Within r2SCAN meta-GGA, the neutral K self-interstitial in K₂PdNiH₆ [P3̄m1] (30-atom supercell) is found to have a density of states within about 0.4 eV of the Fermi energy of 0.120 states/eV per atom. A (0001)-oriented surface of MgCu₂Zn₄ [R3̄m] (t_film = 6.2 Å) was studied in r2SCAN meta-GGA, where its electron work function equals 4.30 eV. Neutral H in an interstitial position in SrMg₅ [P6/mmm] (72-atom supercell) was studied in v2-sregTM, where its density of states within about 0.4 eV of the Fermi energy equals 0.564 states/eV per atom. A (110)-oriented surface of Ta₃Ag₂ [I4/mmm] (t_film = 4.7 Å) was studied in r²SCAN+SOC (remark: doubtful: it includes the strain energy of another functional's geometry), where its surface energy per unit area equals 1.91 J/m2. A (100)-oriented surface of CaCoSi [P4/nmm] (t_film = 13.5 Å) was studied in r2SCAN meta-GGA, where its density of states within about 0.2 eV of the Fermi energy equals 0.734 states/eV per atom. Within SevenNet-l3i5 (machine-learned potential), scandium orthoarsenate [P2₁/c] is found to have a Debye characteristic temperature from elastic data of 705.6 K. Within r2SCAN meta-GGA, YPt₂Pd₃ [C2/m] is found to have a lattice parameter along the a axis of 9.810 angstrom, a lattice constant b of 5.662 angstrom and a c lattice constant of 7.819 angstrom. Within SCAN+rVV10, a neutral vacancy on the Rh sublattice in Mg₂ZrRh [C2/m] (32-atom supercell) is found to have a density of states within about 0.4 eV of the Fermi energy of 0.559 states/eV per atom. A (100)-oriented surface of Ag₃Sn [Imm2] (t_film = 9.4 Å) was studied in r2SCAN meta-GGA (remark: doubtful), where its density of states within about 0.2 eV of the Fermi energy equals 0.436 states/eV per atom. Within optB88-vdW, Co-site Sb in Heusler TaCo₂Al (1/16 substitution) is found to have a density of states within about 0.4 eV of the Fermi energy of 0.701 states/eV per atom, an electron spin polarization in an energy window around E_F of -23.86 %, a total magnetic moment per cell of 12.89 μB and a maximum local spin moment of 0.904 μB. Si-site Ag (site 1 of 3) in Fe₁₁Si₅ [Pm3̄m] (1/10 substitution) was studied in mBEEF (remark: doubtful: it includes the strain energy of another functional's geometry), where its ΔE_sub equals 3.26 eV. Within HSE06 hybrid DFT, the (11-20) surface of BaPdZnAl [R3m] (8.7 Å film) (remark: doubtful) is found to have a density of states within about 0.2 eV of the Fermi energy of 0.613 states/eV per atom. Within PET-OMat-S (machine-learned potential), a (100)-oriented surface of Sc₄FeRh₃ [I4/mmm] (t_film = 11.2 Å) is found to have a surface energy per unit area of 1.59 J/m2. A sheet of SnGeO₃ [R3̄] (number of layers: 1) was studied in DFT-LDA, where its ionization potential (IP) equals 5.80 eV. Within r²SCAN+rVV10, a (100)-oriented surface of Hf₆C₃N₂O [C2/m] (t_film = 6.8 Å) is found to have an electron work function of 2.51 eV. Sb substituting for Se (2-fold site) in Ag2TeSe4 [Pbam] (1 in 16) was studied in r2SCAN meta-GGA (remark: doubtful: the cells may differ in a second way, such as a distortion that only some of them made, so their differences needn't come from the stated change), where its lattice parameter along the a axis equals 6.156 angstrom, its lattice constant b equals 14.68 angstrom, its c lattice constant equals 3.943 angstrom and its relative change in volume per atom equals 1.417 %. A (001)-oriented surface of lanthanum orthoantimonate [C2/c] (t_film = 10.2 Å) was studied in HISS, where its ionization potential (IP) equals 7.32 eV. Ge-site Ru in pyrochlore indium digermanate (1/8 substitution) was studied in BEEF-vdW (remark: doubtful: it includes the strain energy of another functional's geometry), where its ΔE_sub equals 2.29 eV. Within PET-OMAD-S (machine-learned potential), Br substituting for S (site 2 of 3) in Ta2PdS6 [C2/m] (1 in 18) (remark: doubtful: it includes the strain energy of another functional's geometry) is found to have a ΔE_sub of 0.13 eV. Within vdW-DF2, a (010)-oriented surface of La₅Sn₂Ge [Pbam] (t_film = 12.7 Å) is found to have a density of states within about 0.2 eV of the Fermi energy of 1.003 states/eV per atom. Within DFT (PBEsol), Sc2RhZn [P4/mmm] is found to have an E_form of -0.68 eV/atom. PdPb₂ [I4/mcm] was studied in DFT-LDA, where its density of states within about 0.4 eV of the Fermi energy equals 0.443 states/eV per atom. A (100)-oriented surface of RuCo₂CuAl₄ [I4/mmm] (t_film = 9.8 Å) was studied in DFT (PBEsol), where its electron work function equals 4.89 eV. Mg₂Cd₃Se₅ [Cm] was studied in r2SCAN meta-GGA, where its lattice parameter along the a axis equals 14.21 angstrom, its lattice constant b equals 4.289 angstrom and its c lattice constant equals 10.48 angstrom.